- Cd₂STe (space group R3m), R3m site ordering, fraction of unlike pairs = 38%: HSE06 total energy minus that of the R3m configuration in which 25% of pairs are unlike 0.675 meV/atom
- TiSiC2 (space group R3m), R3m order with 12% unlike pairs: HSE06 (remark: doubtful: it includes the strain energy of another functional's geometry) total energy minus that of the R3m configuration in which 25% of pairs are unlike -20.97 meV/atom